{"compound": "SnSi", "space_group": "I-4m2", "method": "PBE", "volume [Å3/atom]": 21.9}
{"compound": "TiV3O8", "space_group": "No. 12", "system": "bismuth substitutional on vanadium (Bi_V) (site 2 of 2), 1 of 9 replaced", "method": "r2SCAN", "remark": "doubtful: it includes the strain energy of another functional's geometry", "energy of substitution [eV]": 5.02}
{"compound": "ordered SnS1.5Te0.5", "space_group": "No. 46", "system": "neutral sulfur self-interstitial (S_i), supercell size: 24 atoms", "method": "PBE", "largest displacement of a host atom [Å]": 0.909}
{"compound": "zinc blende SnC(110) surface", "space_group": "No. 216", "system": "d_slab = 5.3 Å, hydrogen termination", "method": "GLLB-SC", "calculated Eg [eV]": 3.81}